First-principles data

When Zr2BiSb (space group R3m) (-2.25% uniaxial strain along [0001]) is calculated with r2SCAN, the lowest optical phonon at the zone centre (negative if imaginary) is 107.2 cm⁻¹.

We ran PBEsol on BaFI (space group P-6m2) and found that its lowest optical phonon at the zone centre (negative if imaginary) is 73.53 cm⁻¹, its mean lattice thermal conductivity at 300 K is 2.366 W/(m K), its lattice thermal conductivity across the c axis at 300 K is 2.632 W/(m K), its lattice thermal conductivity along the c axis at 300 K is 1.834 W/(m K) and its mean lattice thermal conductivity at 300 K with a single isotope of each element is 2.371 W/(m K).